Computed values

| Formula | System | Theory | Remark | Result |
|---|---|---|---|---|
| gaseous GaCl3(PH3) | - | PBE0-D3(BJ) | - | d_Ga-Cl (central atom-ligand bond) 2.145 Å; d_Ga-P (central atom-ligand bond) 2.480 Å; IAO partial charge of the central Ga atom 0.66 e; Bader charge of the central Ga atom 1.58 e |
| bixbyite In₂O₃ | Fᵢ–Hᵢ complex, charge +1, spin 1/2, about C1 symmetry, nucleus: F with 3 In at 2.14 to 2.40 Å and 1 O at 2.43 Å, part of the defect, 4.72 Å from the atom with the most spin | r2SCAN on HSE06 geometries | the defect's images may have set the spin's place; in a test radical the isotropic part was over 25% off the all-electron value | isotropic ¹⁹F hyperfine coupling constant 13.8 MHz; anisotropic ¹⁹F hyperfine constant b (A∥ = a + 2b) 49.2 MHz |
| amorphous WO₃ with 4.1 OH/nm² (model of the native oxide on W) | reaction BuSH → SBu* + H* (by S-H scission; BuSH = butanethiol), A = 1.46 nm² per cell | r2SCAN+rVV10 | this method missed its lab check on barriers; one patch of a glass that a learned potential made | transition-state energy relative to the adsorbed state 1.17 eV; ETS − E(separated reactants) 0.28 eV |
| 4H-SiC | W_Si defect, 4H polytype, charge +2, on the Si site with 4 C at 1.88 to 1.89 Å, atom: Si with 4 C at 1.87 to 1.93 Å, 3.2 Å from the defect | r²SCAN | - | ground-state partial charge on silicon from Bader analysis 2.72 e; defect-induced change in the Bader charge on silicon -0.01 e |